First-principles data

crystal	symmetry	theory	remark	result
Ir2AgP2Cl	P4mm	r²SCAN	-	elongation of the Wulff shape 1; Wulff area fraction of the main facet family 94 %; area fraction of {001} facets in the Wulff shape 94 %
rhombohedral In$_{7}$LiTe$_{8}$Zn	#160	r²SCAN+rVV10	-	elongation of the Wulff shape 1
TlBa2ReO6	C2/m	r²SCAN	-	elongation of the Wulff shape 1.07; Wulff shape flatness 1.2; Wulff area fraction of the main facet family 26 %; Wulff-averaged surface energy 0.55 J m-2; nanoparticle formation energy (size 5 nm) -2.211 eV/atom; sphericity Ψ of the equilibrium particle shape 0.92
beta-NNb$_{2}$	-	r²SCAN	-	elongation of the Wulff shape 1.08; Wulff shape flatness 1; Wulff area fraction of the main facet family 47 %; Wulff-averaged surface energy 2.59 J m-2; nanoparticle formation energy (size 5 nm) -0.777 eV/atom; sphericity Ψ of the equilibrium particle shape 0.95
trigonal C$_{7}$PbSnTa$_{6}$Zr$_{3}$	#164	r²SCAN	-	elongation of the Wulff shape 1; Wulff shape flatness 22.47; Wulff area fraction of the main facet family 92 %; Wulff-averaged surface energy 0.29 J m-2; sphericity Ψ of the equilibrium particle shape 0.28
4H-BaO$_{3}$Ru	#194	r²SCAN	-	elongation of the Wulff shape 1.23; Wulff shape flatness 1; Wulff area fraction of the main facet family 38 %; Wulff-averaged surface energy 1.07 J m-2; nanoparticle formation energy (size 5 nm) -1.933 eV/atom; sphericity Ψ of the equilibrium particle shape 0.96
orthorhombic Al$_{2}$GeTi	#51	r²SCAN	-	elongation of the Wulff shape 1.04; Wulff shape flatness 1.02; Wulff-averaged surface energy 1.01 J m-2; nanoparticle formation energy (size 5 nm) -0.133 eV/atom; sphericity Ψ of the equilibrium particle shape 0.91
orthorhombic Ba$_{2}$O$_{3}$Zr	#71	r²SCAN	-	elongation of the Wulff shape 1.34; Wulff shape flatness 1.27; Wulff area fraction of the main facet family 43 %; Wulff-averaged surface energy 0.65 J m-2; nanoparticle formation energy (size 5 nm) -2.766 eV/atom; sphericity Ψ of the equilibrium particle shape 0.85
monoclinic K$_{2}$O$_{5}$Si$_{2}$	#14	r²SCAN	-	elongation of the Wulff shape 1.15; Wulff shape flatness 3.08; Wulff area fraction of the main facet family 60 %; Wulff-averaged surface energy 0.55 J m-2; nanoparticle formation energy (size 5 nm) -2.628 eV/atom; sphericity Ψ of the equilibrium particle shape 0.72
triclinic GeO$_{6}$Pa$_{2}$	#2	r²SCAN	-	elongation of the Wulff shape 1.23; Wulff shape flatness 11.51; Wulff area fraction of the main facet family 86 %
monoclinic Hf$_{3}$NTi	#12	r²SCAN	-	elongation of the Wulff shape 1.1; Wulff shape flatness 1.04; Wulff area fraction of the main facet family 23 %; Wulff-averaged surface energy 1.99 J m-2; nanoparticle formation energy (size 5 nm) -0.502 eV/atom; sphericity Ψ of the equilibrium particle shape 0.94
Ir8Pd3Hg3CdGa3Al6	Pmm2	r²SCAN	-	elongation of the Wulff shape 1; Wulff shape flatness 3.95; nanoparticle formation energy (size 5 nm) -0.574 eV/atom
Ca3N2	Ia-3	r²SCAN	-	elongation of the Wulff shape 1; Wulff shape flatness 1; Wulff area fraction of the main facet family 100 %; Wulff-averaged surface energy 0.78 J m-2; nanoparticle formation energy (size 5 nm) -0.825 eV/atom
X2-Lu$_{2}$O$_{5}$Si	#15	r²SCAN+rVV10	-	elongation of the Wulff shape 1.12; Wulff shape flatness 1.11; Wulff area fraction of the main facet family 20 %; Wulff-averaged surface energy 1.49 J m-2; nanoparticle formation energy (size 5 nm) -3.519 eV/atom; sphericity Ψ of the equilibrium particle shape 0.92
orthorhombic CuPdSr	#74	r²SCAN+rVV10	-	elongation of the Wulff shape 1.05; Wulff shape flatness 1.01; Wulff area fraction of the main facet family 18 %; Wulff-averaged surface energy 0.96 J m-2; nanoparticle formation energy (size 5 nm) -0.213 eV/atom; sphericity Ψ of the equilibrium particle shape 0.97
tetragonal Cu$_{2}$La$_{4}$O	#139	r²SCAN+rVV10	-	elongation of the Wulff shape 1.04; Wulff shape flatness 1; Wulff area fraction of the main facet family 28 %; Wulff-averaged surface energy 1.04 J m-2; nanoparticle formation energy (size 5 nm) -0.730 eV/atom; sphericity Ψ of the equilibrium particle shape 0.97
rhombohedral NaSb$_{2}$Sn$_{2}$	#160	r²SCAN+rVV10	-	elongation of the Wulff shape 1; Wulff shape flatness 1.33; Wulff area fraction of the main facet family 21 %; Wulff-averaged surface energy 0.52 J m-2; nanoparticle formation energy (size 5 nm) -0.035 eV/atom; sphericity Ψ of the equilibrium particle shape 0.95
monoclinic GeSc$_{2}$Te$_{4}$	#12	r²SCAN+rVV10	-	elongation of the Wulff shape 1.13; Wulff shape flatness 1.9; Wulff area fraction of the main facet family 44 %; Wulff-averaged surface energy 0.38 J m-2; nanoparticle formation energy (size 5 nm) -0.896 eV/atom; sphericity Ψ of the equilibrium particle shape 0.82
orthorhombic BiInTe	#62	r²SCAN+rVV10	-	elongation of the Wulff shape 1.06; Wulff shape flatness 1.36; Wulff area fraction of the main facet family 46 %; Wulff-averaged surface energy 0.48 J m-2; nanoparticle formation energy (size 5 nm) -0.167 eV/atom; sphericity Ψ of the equilibrium particle shape 0.91
monoclinic O$_{8}$OsP$_{2}$Rb	#12	r²SCAN	-	elongation of the Wulff shape 1.14; Wulff shape flatness 2.38; Wulff area fraction of the main facet family 55 %; Wulff-averaged surface energy 0.53 J m-2; nanoparticle formation energy (size 5 nm) -1.935 eV/atom
trigonal Fe$_{2}$Ni$_{7}$	#162	r²SCAN	-	elongation of the Wulff shape 1; Wulff shape flatness 1.05; Wulff-averaged surface energy 2.22 J m-2; nanoparticle formation energy (size 5 nm) 0.156 eV/atom; sphericity Ψ of the equilibrium particle shape 0.93
rhombohedral B$_{6}$Ga	#166	r²SCAN	-	elongation of the Wulff shape 1.3; Wulff shape flatness 1; Wulff area fraction of the main facet family 36 %; Wulff-averaged surface energy 1.54 J m-2; nanoparticle formation energy (size 5 nm) 0.256 eV/atom; sphericity Ψ of the equilibrium particle shape 0.94
tetragonal Hf$_{3}$Nb$_{2}$Sb$_{3}$	#108	r²SCAN	with most of the surface rearranged	elongation of the Wulff shape 1.15; Wulff shape flatness 1; Wulff area fraction of the main facet family 34 %; Wulff-averaged surface energy 1.18 J m-2; nanoparticle formation energy (size 5 nm) -0.211 eV/atom; sphericity Ψ of the equilibrium particle shape 0.95
Lu2YC	P63mc	r²SCAN+D4	-	elongation of the Wulff shape 1; Wulff shape flatness 1.1
orthorhombic Ca$_{2}$O$_{3}$Sc	#71	r²SCAN	-	elongation of the Wulff shape 1.06; Wulff shape flatness 1.06; Wulff area fraction of the main facet family 28 %; Wulff-averaged surface energy 0.75 J m-2; nanoparticle formation energy (size 5 nm) -3.055 eV/atom; sphericity Ψ of the equilibrium particle shape 0.90
Sc7C5	C2/m	r²SCAN+rVV10	with most of the surface rearranged	elongation of the Wulff shape 1.16; Wulff shape flatness 1.29; Wulff area fraction of the main facet family 31 %; Wulff-averaged surface energy 1.41 J m-2; nanoparticle formation energy (size 5 nm) -0.405 eV/atom; sphericity Ψ of the equilibrium particle shape 0.89
rhombohedral IrMg$_{3}$O$_{6}$	#148	r²SCAN	-	elongation of the Wulff shape 1; Wulff shape flatness 1.02; Wulff-averaged surface energy 1.25 J m-2; nanoparticle formation energy (size 5 nm) -1.957 eV/atom
CsNaLa2Th5Sb8	P-3m1	r²SCAN+rVV10	-	elongation of the Wulff shape 1; Wulff shape flatness 7.48; Wulff area fraction of the main facet family 81 %; Wulff-averaged surface energy 0.31 J m-2; nanoparticle formation energy (size 5 nm) -0.937 eV/atom; sphericity Ψ of the equilibrium particle shape 0.51
monoclinic AsBiTe$_{3}$	#11	r²SCAN+rVV10	-	elongation of the Wulff shape 1.05; Wulff shape flatness 1.51; Wulff area fraction of the main facet family 28 %; Wulff-averaged surface energy 0.30 J m-2; nanoparticle formation energy (size 5 nm) -0.001 eV/atom; sphericity Ψ of the equilibrium particle shape 0.92
Rb3MnRh2Sn4O14	P-1	r²SCAN	with most of the surface rearranged	elongation of the Wulff shape 1.1; Wulff shape flatness 2.44; Wulff-averaged surface energy 0.64 J m-2; nanoparticle formation energy (size 5 nm) -1.599 eV/atom
orthorhombic Bi$_{8}$CsW$_{60}$Zr$_{8}$	#65	r²SCAN+rVV10	-	elongation of the Wulff shape 1.01; Wulff shape flatness 8.26; Wulff area fraction of the main facet family 81 %; Wulff-averaged surface energy 0.80 J m-2